DFT results

Calculations on defect stannite HgIn₂Te₄(105) surface with r²SCAN+rVV10 (remark: may be polar) yield a surface formation energy of 0.43 J m-2. With r²SCAN+rVV10, we obtain for the (101) face of OsSi₂ (osmium silicide) (Cmce) a surface formation energy of 2.01 J m-2. With r²SCAN+rVV10, we obtain for Ge₃KTe₄(120) surface (Cmmm) (remark: perhaps lowered by a distortion) a surface formation energy of 0.18 J m-2. With r²SCAN, we obtain for the (001) surface of Ag16Ge7O20(CO4) (P1) a surface formation energy of 0.66 J m-2. Calculations on the (001) surface of Y2IrGe (P21/m) with r²SCAN yield a surface formation energy of 1.16 J m-2. With r²SCAN, we obtain for the (103) face of La₃Pd₄Sb₄ (lanthanum palladium antimonide) (Immm) a surface formation energy of 0.85 J m-2. Calculations on Ag₈MnS₈Sn₃Te₄(010) surface (Fmm2) with r²SCAN+rVV10 yield a surface formation energy of 0.41 J m-2. Calculations on SbSc₆Se₅(101̄) surface (C2/m) with r²SCAN yield a surface formation energy of 0.45 J m-2. Calculations on As₈B₁₅GaP₈(221̄) surface (C2) with r²SCAN (remark: may be polar) yield a surface formation energy of 1.61 J m-2. Calculations on GeScSe(001) surface (P4/nmm) with r²SCAN yield a surface formation energy of 0.33 J m-2. Calculations on intermetallic Mg₂MnPd₅(041) surface (Pbam) with r²SCAN yield a surface formation energy of 1.39 J m-2. With LDA, we obtain for AlCCr₂ MAX phase(202̄1) surface (spin-unpolarized) a surface formation energy of 2.60 J m-2. With r²SCAN, we obtain for intermetallic Ta₅Ni₈(011̄2) surface (R3̄m) (spin-unpolarized) a surface formation energy of 2.52 J m-2. With r²SCAN, we obtain for the (111) surface of Co2RuSn (Fm-3m) a surface formation energy of 1.71 J m-2. With r²SCAN, we obtain for the (210) face of MnSc₂O₄ (manganese scandium oxide) (Fd3̄m) a surface formation energy of 1.64 J m-2. With r²SCAN+rVV10, we obtain for the (11-23) surface of corundum-type Ti2O3 (R-3c) a surface formation energy of 1.80 J m-2.